Calculated properties

At the r2SCAN meta-GGA level, IrCu$_{5}$Al$_{6}$ (#71) shows a reflectivity at 450 nm of 63 %, a reflectivity at 550 nm of 63 %, a reflectivity at 633 nm of 64 % and a reflectivity at 650 nm of 64 %.

According to r2SCAN meta-GGA, RhTe$_{2}$ (#12) has a reflectivity at 450 nm of 56 %, a reflectivity at 550 nm of 54 %, a reflectivity at 633 nm of 53 % and a reflectivity at 650 nm of 52 %.